Simulation summary

Within r²SCAN+rVV10, tetragonal magnesium germanium diphosphide (space group I-42d) is found to have a modulus of elasticity in shear of 34 GPa and a Young's modulus (Y) of 89 GPa.
La4Ni3O10 (space group I4/mmm) was studied in r2SCAN meta-GGA, where its modulus of elasticity in shear equals 94 GPa and its Young's modulus (Y) equals 241 GPa.
Within r²SCAN+rVV10, rhombohedral MgPbF6 (space group R-3) is found to have a modulus of elasticity in shear of 28 GPa and a Young's modulus (Y) of 66 GPa.
Within r2SCAN meta-GGA, orthorhombic Ga3Fe10LaC (space group Fmm2) is found to have a modulus of elasticity in shear of 63 GPa and a Young's modulus (Y) of 163 GPa.
Within r²SCAN+U+rVV10, orthoferrite TbFeO3 is found to have a modulus of elasticity in shear of 93 GPa.
Within r2SCAN meta-GGA, monoclinic Sm2C2Te (space group C2/c) is found to have a modulus of elasticity in shear of 35 GPa and a Young's modulus (Y) of 91 GPa.
monoclinic NbULiO6 (space group P21/c) was studied in r2SCAN meta-GGA, where its modulus of elasticity in shear equals 55 GPa and its Young's modulus (Y) equals 140 GPa.
Experiment gives CdTe (F-43m) a shear modulus of 14.2 GPa and a Young's modulus of 36.5 GPa. Within r²SCAN+rVV10, zinc-blende CdTe (space group F-43m) is found to have a modulus of elasticity in shear of 14 GPa and a Young's modulus (Y) of 37 GPa.
rhombohedral Pt2PdSb2 (space group R-3m) was studied in r²SCAN+rVV10, where its modulus of elasticity in shear equals 34 GPa and its Young's modulus (Y) equals 94 GPa.
rhombohedral SnAgTe2 (space group R-3m) was studied in r²SCAN+rVV10, where its modulus of elasticity in shear equals 28 GPa and its Young's modulus (Y) equals 72 GPa.
Within r2SCAN meta-GGA, trigonal Ru2MoV3 (space group P-3m1) is found to have a modulus of elasticity in shear of 119 GPa and a Young's modulus (Y) of 311 GPa.
cubic NiMoZr4 (space group F-43m) was studied in r2SCAN meta-GGA, where its modulus of elasticity in shear equals 35 GPa and its Young's modulus (Y) equals 95 GPa.
Within r²SCAN+rVV10, rhombohedral Sc4SiTe3 (space group R-3m) is found to have a modulus of elasticity in shear of 42 GPa and a Young's modulus (Y) of 105 GPa.
hexagonal Al2FeSc6 (space group P-62m) was studied in r2SCAN meta-GGA, where its modulus of elasticity in shear equals 37 GPa and its Young's modulus (Y) equals 95 GPa.
cubic ordered In0.75Ga1.25O3 (space group Ia-3d) was studied in r2SCAN meta-GGA, where its modulus of elasticity in shear equals 74 GPa and its Young's modulus (Y) equals 194 GPa.
Within r2SCAN meta-GGA, orthorhombic ZrLu2CaN4 (space group Fmm2) is found to have a modulus of elasticity in shear of 110 GPa and a Young's modulus (Y) of 268 GPa.